DFT results

Q: What does GGA-PBEsol give for ZnMoO₄ (zinc molybdate) [C2/c]?
A: The average distance between Zn and its 4 nearest neighbours is 2.037 Å.

Q: What does r²SCAN give for ZnHgSe₂ [Cm]?
A: The average distance between Zn and its 4 nearest neighbours is 2.481 Å and the average distance between Hg and its 4 nearest neighbours is 2.656 Å.

Q: What does HSE06 give for MgZnCd₄S₂Se₄ [Cm]?
A: The average distance between Zn and its 4 nearest neighbours is 2.484 Å and the average distance between Cd and its 4 nearest neighbours is 2.621 Å.

Q: What does GGA-PBEsol give for Mg6ZnHg3S2Te8 [Cm]?
A: The average distance between Zn and its 4 nearest neighbours is 2.549 Å and the average distance between Hg and its 4 nearest neighbours is 2.772 Å.

Task: estimate the HSE06 result for CaSnZnCdO₄ [Pm].
Answer: average distance between Zn and its 4 nearest neighbours 1.993 Å and average distance between Cd and its 4 nearest neighbours 2.296 Å

Task: estimate the HSE06 result for Be₄Zn₃CdS₂Te₆ [Fmm2].
Answer: average distance between Zn and its 4 nearest neighbours 2.548 Å

Task: estimate the HSE06 result for Cd₄MgZnS₆ [P1].
Answer: average distance between Zn and its 4 nearest neighbours 2.370 Å

Q: What does GGA-PBEsol give for Cd₂MgZn₃S₆ [Pm]?
A: The average distance between Zn and its 4 nearest neighbours is 2.356 Å and the average distance between Mg and its 4 nearest neighbours is 2.432 Å.

Q: What does HSE06 give for Rb2MgZnAu2Te4 [C222]?
A: The average distance between Zn and its 4 nearest neighbours is 2.713 Å.

Task: estimate the HSE06 result for Mg₃ZnBi₂Sb₂N₈ [P1].
Answer: average distance between Zn and its 4 nearest neighbours 2.106 Å

Task: estimate the HSE06 result for Cu₂MgZnP₄O₁₄ [C2].
Answer: average distance between Zn and its 4 nearest neighbours 2.033 Å and average distance between Mg and its 4 nearest neighbours 1.997 Å

Q: What does GGA-PBEsol give for ZnHgGe₂P₃As [P1]?
A: The average distance between Zn and its 4 nearest neighbours is 2.390 Å.